First-principles data

compound; space group; case; functional; remark; result
SrBr3; P-1; -; PBEsol; -; "wavenumber of the lowest-lying optical phonon at the Brillouin zone centre (negative if imaginary) 48.07 cm^-1; one-third of the trace of the high-frequency dielectric tensor 4.419; polarization-averaged long-wavelength refractive index 2.102"
WMoRuPt; Ama2; -; PBEsol; -; bulk modulus K 308 GPa
SrZnInAl2; Imm2; -; PBEsol; -; ΔHf -0.28 eV/atom
HfAgGa; P-6m2; -; HSE06; -; "C33 200.6 GPa; C44 66.01 GPa; ω_max(Γ) of the simulation cell 215.2 cm^-1; ν (Hill average) 0.267; polycrystalline longitudinal sound velocity 4.421 km s⁻¹; polycrystalline shear wave velocity 2.493 km s⁻¹"
NaAuTe; F-43m; -; PBEsol; -; ΔHf -0.34 eV/atom
Au2C; P63/mmc; -; PET-OMat-S (machine-learned potential); -; ΔHf 1.36 eV/atom
NbW2Mo9; Immm; -0.75% biaxial strain parallel to (010); r2SCAN; -; "density of states N(E) averaged over approximately EF ± 0.4 eV 0.532 states/eV per atom; ΔE vs. the undeformed cell 2.614 meV per atom; average in-plane stress (σxx + σyy)/2 (tensile > 0) -3.562 GPa"
Al5PAs3Sb; R3m; -; PET-OMat-S (machine-learned potential); without LO-TO splitting; top zone-centre optical mode 424 cm^-1
N; C2221; at 2 GPa; vdW-DF3-opt1; -; cell volume per atom 15.5 A^3/atom
WSi3C4; Amm2; -; HSE06; -; calculated VBM–CBM gap 0.00 eV
Zr6NiGa2; P-62m; -; r2SCAN; -; "a-axis length 7.820 angstrom; cell parameter along the c axis 3.387 angstrom; D_calc 6.900 g/cm^3; mean nearest-neighbour (NN) spacing 2.778 angstrom; shortest Zr–neighbor distance in the first coordination shell 2.603 angstrom; distance from zirconium to the furthest atom in its first coordination sphere 3.387 angstrom"
AuMgCu2; P4/mmm; -; HSE06; -; calculated VBM–CBM gap 0.00 eV
Ti3GaC; Cmcm; under uniaxial strain of -2.4% in the [001] direction; r2SCAN; -; "distance from titanium to the furthest atom in its first coordination sphere 2.112 angstrom; average transverse strain 0.587 %"
Rb4TlBr5; I4; -; r2SCAN; -; "Hill-averaged shear modulus GH 6.96 GPa; aggregate Young's modulus Y (VRH) 18.09 GPa; C11 32.02 GPa; C12 8.81 GPa; C13 4.33 GPa; C33 36.38 GPa"
ScBiAs2O8; Pnc2; -; GAM; -; "one-third of the trace of the high-frequency dielectric tensor 4.738; polarization-averaged long-wavelength refractive index 2.177"
SrAg2Se2; P-3m1; -; r2SCAN; -; cell volume per atom 24.8 A^3/atom
YMn2Ge2; I4/mmm; -; LDA; -; net magnetization 0.70 Bohr magnetons per atom
Sr4PbTe5; I4/m; -; PBEsol; -; cell volume per atom 35.6 A^3/atom
MgAl4; I4/m; -; LDA; -; density of states N(E) averaged over approximately EF ± 0.2 eV 0.426 states/eV per atom
HgGa2Se2Te2; C2; -; evGW0@r²SCAN; -; calculated minimum vertical band gap 1.691 eV
Ti2TaSn; P4/mmm; -; LDA; -; "density of states N(E) averaged over approximately EF ± 0.2 eV 0.735 states/eV per atom; mean Fermi velocity ⟨vF⟩ 3.462 10⁵ m/s"
GaAs; I4mm; -; HISS; -; "density of states N(E) averaged over approximately EF ± 0.2 eV 0.312 states/eV per atom; mean Fermi velocity ⟨vF⟩ 9.906 10⁵ m/s"
MgAgTe2; Amm2; -; LDA; -; ΔHf -0.37 eV/atom
ordered Sr0.25Ca0.75O2; P2; -; PBEsol; -; bulk modulus K 90 GPa